## Pb2TeS [Fmmm], at 4 GPa
PBEsol results
lattice parameter a: 7.470 Å
b lattice parameter: 10.74 Å
lattice constant c: 10.12 Å
ρ: 9.387 g/cm³
mean nearest-neighbour distance: 3.008 Å
mean first-shell distance at the Pb site: 3.250 Å

## orthorhombic La$_{2}$Ti$_{2}$O$_{7}$ [Cmc2$_{1}$]
PBEsol results
lattice parameter a: 3.892 Å
b lattice parameter: 25.43 Å
lattice constant c: 5.529 Å
ρ: 5.895 g/cm³
mean nearest-neighbour distance: 1.970 Å
minimum first-shell coordination distance d$_{min}$ of La: 2.399 Å
lab value: La2Ti2O7 (P21): density = 5.6 g/cm³

## hexagonal ordered W$_{0.5}$Mo$_{0.5}$S$_{2}$ [P$\bar{6}$m2], (0001) biaxial strain, ε = +1.5%
PBE+D3(BJ) results
E$_{strained}$ − E$_{unstrained}$: 6.558 meV atom⁻¹
avg. in-plane stress (+ = tension): 4.159 GPa

## monoclinic Th$_{2}$MnN$_{3}$ [C2/m]
TPSS results
density of states N(E) averaged over approximately E$_{F}$ ± 0.4 eV: 0.417 states/eV per atom
maximum spin magnetic moment on a single atom: 2.317 μ_B